Simulation summary

GePbS<sub>2</sub>Se<sub>2</sub>, 2D slab, in-plane strain: +1.6%, biaxial by PET-MAD-S 1.6 (machine-learned potential) → E<sub>strain</sub> 5.311 meV per atom, average in-plane stress (tensile positive) 1.295 N/m
BBi<sub>2</sub>Ga (space group P3m1, trigonal), +1.6% equibiaxial strain in (0001) by GGA-PBE → ε<sub>⊥</sub> (normal to the (0001) plane) -0.783 %